Simulation summary

## Ca5Ge3O11 (P-1), Ga substituting for Ge (site 2 of 3), 1 in 6
MACE-MPA-0 (machine-learned potential) results
ΔE_sub: 1.61 eV

## (110) cubic BaSrIn surface (F4̄3m, cubic), 11.5 Å thick film
r2SCAN+SOC results
E_vac − EF: 2.70 eV

## luzonite Cu₃AsS₄, Pb replacing As, 1 out of 4
r2SCAN results
DOS within ~0.4 eV of EF: 0.320 states/eV per atom

## Sc3Sb2S (P-3m1), (11-20) surface, 5.9 Å film
LDA results
E_vac − EF: 3.97 eV

## ScSbSe2S (Pm)
PET-OMat-S+D3(BJ) (machine-learned potential) results
heat of formation: -1.04 eV/atom

## Mn3Zn2Ga2 (C2/m), (100) surface, 9.0 Å film
r2SCAN results
remark: doubtful: it includes the strain energy of another functional's geometry
surface energy σ: 1.35 J m⁻²

## (100) orthorhombic nickel monogermanide surface (Pnma, orthorhombic), 10.6 Å thick film
PBEsol results
E_vac − EF: 4.72 eV

## RbTiSe2, (001) film, about 8 Å thick (on the ordered crystal's own axes), with Te for the outermost Se
PBEsol results
valence band maximum below the vacuum level: 4.23 eV

## trigonal Yb₂CN₂O₂ (P3̄m1, trigonal)
HSE06 results
DOS within ~0.4 eV of EF: 0.741 states/eV per atom

## monoclinic dipotassium pentaselenide (K₂Se₅) (C2/m, monoclinic), (010) slab, 12.4 Å thick film
PBEsol results
E_vac − E_CBM: 3.84 eV

## tetragonal LaTa₂Ru₃ (P4/mmm, tetragonal)
HSE06 results
calculated Eg: 0.00 eV

## tetragonal HfFeAl₅ (P4/mmm, tetragonal)
mBEEF results
DOS within ~0.4 eV of EF: 0.392 states/eV per atom

## tetragonal Sr₂AuCu₃As₄ (P4̄m2, tetragonal), P replacing As (site 1 of 3), 1 out of 16
BEEF-vdW results
DOS within ~0.4 eV of EF: 0.351 states/eV per atom

## trigonal Zr₂Sn₂PtS₁₀ (P3m1, trigonal), neutral S vacancy (site 7 of 10), cell size N_atoms = 45
HSE06+D3(BJ) results
calculated largest gap near EF: 1.211 eV
calculated occupied-unoccupied gap: 1.211 eV

## monoclinic Ti₈C₂N (C2/m, monoclinic)
PBEsol+DMFT results
calculated Eg: 0.00 eV

## orthorhombic AgRhGeS₄ (Imma, orthorhombic), neutral S-on-Ge antisite defect, cell size N_atoms = 28
r2SCAN results
mean outward relaxation of the nearest neighbours around the defect: 0.024 Å
maximum host-atom displacement: 0.048 Å

## trigonal In₅AlN₃As₃ (P31m, trigonal)
r2SCAN results
crystal density: 5.893 g/cm3
mean nearest-neighbor separation: 2.233 Å
lattice parameter a: 6.576 Å
c-axis lattice parameter: 6.531 Å
average In nearest-neighbor distance: 2.258 Å

## GdCd3 (P63/mmc), (0001) surface, 4.9 Å film
PBEsol+SOC results
E_vac − EF: 3.92 eV

## rhombohedral TiTaCo₃Cu (R3m, rhombohedral), Hf replacing Ti, 1 out of 4
r2SCAN results
ΔE_sub: -0.13 eV

## orthorhombic Mn₇CrCo (Fmm2, orthorhombic)
MACE-MPA-0 (machine-learned potential) results
ΘD (elastic): 377.3 K

## Cr₂Mn, film, in (0001) orientation,, approx. thickness: 12 Å, orientation: {111} (parent cubic basis), substitution: Mo for outermost Cr
PBEsol+SOC results
DOS within ~0.2 eV of EF: 1.198 states/eV per atom
maximum local spin moment: 0.955 μ_B
largest orbital moment magnitude on any atom: 0.010 μ_B

## CsCrSe2 (R-3m), P substituting for Se, 1 in 14
HSE06 results
remark: doubtful
calculated largest gap near EF: 0.704 eV

## Ba2CaRuO6 (Fm-3m), (110) surface, 11.7 Å film
MACE-MPA-0 (machine-learned potential) results
remark: not the ground state
surface energy σ: 0.90 J m⁻²

## Y2PtNiC (P4/mmm)
r2SCAN results
lattice parameter a: 4.955 Å
c-axis lattice parameter: 3.596 Å